DFT results

Crystal & System & Method & Remark & ²H QCC (C_Q) [MHz] & EFG asymmetry parameter η \\
\hline
amorphous In-Ga-Zn-O (In:Ga:Zn = 2:2:1) & H atom (of a hydroxyl; nearest O at 1.020 and 1.54 Å; its O has In at 2.16 Å (which has 5 O), In at 2.24 Å (6 O), In at 2.30 Å (6 O)) at interstitial H (charge +1; as a hydroxyl; nearest metals In at 2.3 Å, In at 2.6 Å, In at 2.7 Å, In at 2.7 Å and Ga at 3.0 Å) & r2SCAN & such values missed their lab check, which had only other elements; a learned potential made the glass; includes a lasting rearrangement of the glass & 0.153 & 0.07 \\